At the GGA-PBEsol level, CuIrTi4 in P4/mmm, tetragonal shows a formation energy per atom of -0.40 eV per atom.

At the DFT-LDA level, C2Ga2MoTa3 in P3m1, trigonal shows a formation energy per atom of -0.48 eV per atom.

According to GGA-PBEsol, PbMg2CdTeSSe2 in P1 has a formation energy per atom of -0.76 eV per atom.

According to HSE, AgIr3Ru2 in P4/mmm, tetragonal has a formation energy per atom of 0.13 eV per atom.

According to GGA-PBEsol, CuLa2PS5 in Ima2, orthorhombic has a formation energy per atom of -1.37 eV per atom.

According to DFT-LDA, Ga4InP3Sb2 in R3m, rhombohedral (remark: doubtful: it includes the strain energy of another functional's geometry) has a formation energy per atom of -0.19 eV per atom.

At the r2SCAN+SOC level, Cu2In3 in P-3m1, trigonal shows a formation energy per atom of 0.01 eV per atom.

According to GGA-PBEsol, AgCuC2 in C2/m has a formation energy per atom of 1.82 eV per atom.

At the revTPSS level, hafnium diphosphide in P4/nmm, tetragonal (remark: doubtful: it includes the strain energy of another functional's geometry) shows a formation energy per atom of -0.98 eV per atom.

According to HSE06+D3(BJ), In2Sb2TeS3Se2 in Pm has a formation energy per atom of -0.32 eV per atom.

At the MS1 level, C2Mo2V in R-3m, rhombohedral shows a formation energy per atom of -0.16 eV per atom.

According to optB86b-vdW, CuRh in Amm2, orthorhombic has a formation energy per atom of 0.10 eV per atom.

According to r²SCAN, GeO4Ti in Cmmm, orthorhombic has a formation energy per atom of -2.60 eV per atom.

At the revTPSS level, InGaTe2 in Cm (remark: doubtful: it includes the strain energy of another functional's geometry) shows a formation energy per atom of -0.25 eV per atom.

At the r²SCAN level, MnPd7 in Fm-3m, cubic (remark: not the ground state) shows a formation energy per atom of -0.21 eV per atom.

According to HSE, AgBaZn6 in P4/mmm, tetragonal has a formation energy per atom of -0.06 eV per atom.

According to r²SCAN, CuNiPtSc in Pmmm, orthorhombic has a formation energy per atom of -0.67 eV per atom.

According to r²SCAN, Mo2PtRh in Pmmm, orthorhombic has a formation energy per atom of -0.25 eV per atom.

At the r2SCAN+SOC level, Sc2Ru3Ga in Cmmm shows a formation energy per atom of -0.53 eV per atom.

At the GGA-PBEsol level, BiNaSe2 in R-3m, rhombohedral shows a formation energy per atom of -0.73 eV per atom.

At the PET-OMat-S (machine-learned potential) level, BaLa2Si4SrZn4 in C2/m, monoclinic shows a formation energy per atom of -0.53 eV per atom.

According to MACE-MPA-0 (machine-learned potential), Co4Hf3Zn in R-3m, rhombohedral has a formation energy per atom of -0.38 eV per atom.

At the GGA-PBEsol level, Si3P4 in P63/m shows a formation energy per atom of 0.08 eV per atom.

According to r2SCAN+SOC, Ca4YScS6 in C2/m has a formation energy per atom of -2.35 eV per atom.